DFT results

Compound	Method	Smallest bond length between C of the adsorbate and Ru of the surface [angstrom]	Intramolecular C–C bond length of the adsorbed species [angstrom]	Intra-adsorbate C–H bond length [angstrom]
CCHC adsorbate on Ru(0001)	rev-vdW-DF2	2.00	1.46	1.10